gaseous Ta(SH)5, name: pentakis(sulfanyl)tantalum by binary-encounter-Bethe (BEB) theory on G0W0 levels//ωB97X-D3(BJ) (remark: not checked against measurements) -> total EI cross section (70 eV) 26.4 Å², total EI cross section (100 eV) 24.6 Å², total EI cross section (200 eV) 18.4 Å², total EI cross section (500 eV) 10.3 Å², total EI cross section (1000 eV) 6.10 Å²